A (110) film of Ag3Al7 (about 12 Å thick ({551} on the underlying cubic axes), with Co for the outermost Al) was studied in DFT-PBEsol, where its net magnetic moment μ equals 0.09 μB per atom.
La_Y (site 2 of 2) in CaY₂ZrO₆ in R3 (1 in 8) was studied in hybrid DFT (HSE06) (remark: doubtful: it includes the strain energy of another functional's geometry), where its substitution energy equals 0.51 eV.
Cu_Rh (site 2 of 3) in La₂Rh₄AgAs₃ in C222 (1 in 12) was studied in hybrid DFT (HSE06), where its density of states within about 0.4 eV of the Fermi energy equals 0.393 states/eV per atom.
a Rh₂CoAl₃(110) slab in P4/mmm (8.3 Å film) was studied in hybrid DFT (HSE06), where its computed bandgap equals 0.00 eV.
MnNi₄Si₅Ge in Cm was studied in hybrid DFT (HSE06), where its computed bandgap equals 0.00 eV.
Within SCAN, Fe_Ti in TiPtS₄ in P3̄m1 (1 in 4) is found to have a density of states within about 0.4 eV of the Fermi energy of 0.262 states/eV per atom, a spin polarization P close to the Fermi level of -54.64 %, a net μ_spin per cell of 1.742 μ_B and a largest local spin magnetic moment μ_spin of 1.624 μ_B.
a Mg₂IrAl₃(101̄0) slab in P6₃/mmc (13.6 Å film) was studied in DFT (r2SCAN), where its work function φ equals 3.80 eV.
a BaPtNiAl₅(100) slab in Imm2 (8.2 Å film) was studied in DFT (r2SCAN), where its surface energy γ equals 1.30 J/m^2.